Computed values

Q: What does DFT-r2SCAN give for the (100) facet of barium tin niobium oxide (BaSnNb2O8) (space group C2/m) (9.0 Å film)?
A: The surface energy is 1.66 J/m².